{"compound": "Si(001)-(2×1) surface terminated with hydrogen except at the reaction site", "system": "band of the symmetric Si-H stretch of SiH2 bonded to Cl and Sn (one mode per cell) at the reacting site after the step SiH2Cl2(g) → SiH2Cl* + Cl* (at the two atoms of one dimer (bare Si and bare Sn)), in-plane cell area of 2.4 nm²", "method": "r2SCAN+rVV10", "remark": "the product may have lower forms", "wave number (harmonic) [cm⁻¹]": 2206, "anharmonic wavenumber ν̃_anh (Morse approximation) [cm⁻¹]": 2128, "harmonic band position after H → D exchange [cm⁻¹]": 1578}
{"compound": "α-cristobalite SiO2(101) with a trimethylsiloxy grafting density of 2.4 nm⁻² and 2.4 OH groups per nm²", "system": "band of the rock of CH3 bonded to Si (mixed with the bend of OH bonded to Si; antisymmetric Si-C stretch of CH3 bonded to Si; the highest in wavenumber of 3 such; 14 modes per cell), in-plane cell area of 1.6 nm²", "method": "rev-vdW-DF2", "remark": "such values missed their lab check in r2SCAN+rVV10; one of several forms of this termination", "harmonic vibrational frequency (intensity-weighted average) [cm⁻¹]": 842}